First-principles data

## ordered Cs₀.₅Li₁.₅Pt₃ (P-62m)
PBE results
volumetric mass density: 10.90 g/cm3
E_compound − E_competing phases: -50 meV/atom
E_coh: 4.36 eV/atom
N(EF): 0.31 per eV per atom

## Sc₂Ru (I4/mcm), (100) facet
PBE results
surface energy: 1.3 J/m2

## BaPd₂Ge₂ (I4/mmm), (001) facet
r2SCAN results
surface energy: 0.8 J/m2

## Heusler Cu₂TiIn (Fm-3m)
r2SCAN results
magnetization M: 0.0 μB/atom

## As2TeSe2 (P21/c)
r2SCAN+rVV10 results
cell volume per atom: 28 Å^3/atom

## CaSbAsO₆ (P312)
HSE06 results
computed direct band gap: 5.33 eV

## NaYF₄ (P4/nbm)
HSE06 results
computed band gap Eg: 9.3 eV

## Tl₂MgCl₄ (I4/mmm)
DD-RSH-CAM with spin-orbit coupling results
computed smallest vertical gap relative to the band gap Eg, both from DD-RSH-CAM: 0.09 eV

## MgO: MgO with 3 N added, in charge state +1, structure 30c75d
PBEsol results
energy relative to the initial configuration: -4.29 eV

## Tl₁₁Sm₁₁In₂Se₂₄ (P-3m1)
r2SCAN+rVV10 results
remark: 4f moments left out
magnetization M: 0.0 μB/atom

## CsPt₂Ag (R-3m), (0001) facet, terminated at a different atomic plane
r2SCAN results
surface energy: 0.6 J/m2

## Li₂PtSn (F-43m), (110) facet
PBE results
WF: 4.0 eV